{"formula": "La3Ag3Bi4", "sg": "I-43d, no. 220", "xc": "HSE06", "calculated smallest valence-to-conduction band separation at the same k-point [eV]": 0.92, "calculated band gap including spin-orbit coupling [eV]": 0.47, "calculated direct gap Eg,dir with spin-orbit coupling included [eV]": 0.68}
{"formula": "MnPuCl6", "sg": "C2/m, no. 12", "xc": "HSE06", "calculated smallest valence-to-conduction band separation at the same k-point [eV]": 1.82}
{"formula": "Cu2ZnO4", "sg": "P3m1, no. 156", "xc": "HSE06", "calculated smallest valence-to-conduction band separation at the same k-point [eV]": 0.42}
{"formula": "FeTh2Se5", "sg": "C2/c, no. 15", "xc": "HSE06", "calculated smallest valence-to-conduction band separation at the same k-point [eV]": 2.06, "calculated band gap including spin-orbit coupling [eV]": 1.88}
{"formula": "C10H9Cl2N3Zn", "sg": "P-1, no. 2", "xc": "HSE06", "calculated smallest valence-to-conduction band separation at the same k-point [eV]": 3.93, "calculated band gap including spin-orbit coupling [eV]": 3.89}
{"formula": "CsTl(SO4)2", "sg": "R-3, no. 148", "xc": "r²SCAN", "calculated smallest valence-to-conduction band separation at the same k-point [eV]": 3.24, "calculated band gap including spin-orbit coupling [eV]": 3.15}
{"formula": "Li2TlBiCl6", "sg": "R-3", "xc": "r2SCAN+rVV10", "calculated smallest valence-to-conduction band separation at the same k-point [eV]": 3.65, "calculated band gap including spin-orbit coupling [eV]": 2.63}
{"formula": "Nb3S4", "sg": "C2/m, no. 12", "xc": "HSE06", "calculated smallest valence-to-conduction band separation at the same k-point [eV]": 0.14}
{"formula": "KPbCrF6", "sg": "P-31c, no. 163", "xc": "HSE06", "calculated smallest valence-to-conduction band separation at the same k-point [eV]": 5.21, "calculated band gap including spin-orbit coupling [eV]": 4.77}
{"formula": "cubic hafnium oxide", "sg": "Fm-3m, no. 225", "xc": "GW (G0W0@r2SCAN)", "calculated smallest valence-to-conduction band separation at the same k-point [eV]": 5.80, "Z_VBM": 0.79, "quasiparticle weight at the conduction band minimum": 0.83, "calculated band gap including spin-orbit coupling [eV]": 5.81, "calculated direct gap Eg,dir with spin-orbit coupling included [eV]": 5.81, "measured": "HfO2 (amorphous): band gap = 5.7 eV (electron energy loss spectroscopy); HfO2 (phase not stated): smallest direct gap = 5.9 eV"}
{"formula": "Sr4BiPI2", "sg": "P2/m, no. 10", "xc": "HSE06", "calculated smallest valence-to-conduction band separation at the same k-point [eV]": 1.44, "calculated band gap including spin-orbit coupling [eV]": 1.13, "calculated direct gap Eg,dir with spin-orbit coupling included [eV]": 1.13}
{"formula": "Fr2NaYbI6", "sg": "Fm-3m", "xc": "HSE06", "calculated smallest valence-to-conduction band separation at the same k-point [eV]": 1.44}
{"formula": "Tl2TbBiS4", "sg": "P2/m, no. 10", "xc": "HSE06", "remark": "4f levels left out", "calculated smallest valence-to-conduction band separation at the same k-point [eV]": 1.74}
{"formula": "CUBICON-type Na3VP3O9N", "xc": "HSE06", "calculated smallest valence-to-conduction band separation at the same k-point [eV]": 3.43}
{"formula": "Bi3HfNbO9", "sg": "P2_1, no. 4", "xc": "HSE06", "calculated smallest valence-to-conduction band separation at the same k-point [eV]": 4.31, "calculated band gap including spin-orbit coupling [eV]": 3.73, "calculated direct gap Eg,dir with spin-orbit coupling included [eV]": 3.94}
{"formula": "Ag2VO3F", "sg": "P2_1/c, no. 14", "xc": "r²SCAN", "calculated smallest valence-to-conduction band separation at the same k-point [eV]": 1.78}